Simulation summary

cobalt metal (100) surface (Fm-3m), unreconstructed
functional: RPBE on rescaled PBEsol geometries
remark: not checked against measurements
E_vac − EF: 4.36 eV
observed: Co (fcc, Fm-3m): work function = 5 eV

TaN (P-6m2), cleavage through a sheet of Mn on Ta sites in the (10-10) plane, WC-type structure, 2.95 Mn per nm² or 1 per 4 primitive cells of the plane, neutral cell, cut between atomic planes 1.70 Å apart, with N outermost on one side and Ta on the other, with Mn on the relaxed surface after cleaving
functional: r2SCAN
remark: r2SCAN probably overstates the clean faces' magnetism; the clean faces are a reconstruction, which may need heat to form
E_vac − EF (of the face with Mn, on the side cut with Ta outermost): 3.97 eV

iridium (Fm-3m), (100) cleavage through a layer of interstitial H, 13.54 H per nm² or 1 per primitive cell of the plane, neutral cell, cut between atomic planes 1.92 Å apart, with H on the relaxed surface after cleaving
functional: r2SCAN
E_vac − EF (of the face with H): 5.63 eV